DFT results

| Crystal | Case | Functional | Remark | Result |
|---|---|---|---|---|
| H_i near the interface between amorphous SiO2 and β-Ga2O3(-201) | 1.6 Å inside a-SiO2 from interface 2, coordinated by 1 O (q = +1) or 1 Ga (q = -1) | r2SCAN | one site in one model; not converged with the cell's size; its depth differs with its charge; the same calculation in HSE06 missed its lab check | transition level above valence band of β-Ga2O3 (+1/-1) 2.91 eV |
| interstitial O near the interface of amorphous Al2O3 on β-Ga2O3(-201) | 4.2 Å into the β-Ga2O3 from interface 1, bonded to 2 O at charge +2, bonded to 3 Ga at charge -2 | r2SCAN | one site in one model; its depth differs with its charge; the same calculation in HSE06 missed its lab check | transition level above valence band of β-Ga2O3 (+1/0) 0.64 eV |